compound, system, theory, remark, ²⁹Si isotropic hyperfine coupling constant [MHz], A_dip(²⁹Si) (A∥ = A_iso + 2A_dip) [MHz]
4H-silicon carbide, "Mg_Si-P_Si complex, 4H polytype, charge +1, spin 1, on the quasi-cubic site of Si and the quasi-cubic site of Si, about C1 symmetry, nucleus: Si with 4 C at 1.85 to 1.88 Å, 1.85 Å from the atom with the most spin", HSE06, the isotropic part lacks core polarization, 16.1, -0.45